Computed values

Bi2Au2Cs (space group I4/mmm); r²SCAN+rVV10; magnetic moment: 0.00 μB per atom
ZrSiS (space group P4/nmm); r2SCAN; magnetic moment: 0.00 μB per atom
Ba3TeO6 (space group R-3); r2SCAN; magnetic moment: 0.00 μB per atom
TiPd2Cu (space group Pmmn); r2SCAN; magnetic moment: 0.00 μB per atom
IrZr2 (space group I4/mcm); PBEsol; magnetic moment: 0.00 μB per atom
Pt5Ag6 (space group C2/m); r2SCAN; magnetic moment: 0.00 μB per atom
BaSr2As2O8 (space group R-3m); r2SCAN; magnetic moment: 0.00 μB per atom
Sc2SeS2 (space group Immm); HSE06; magnetic moment: 0.00 μB per atom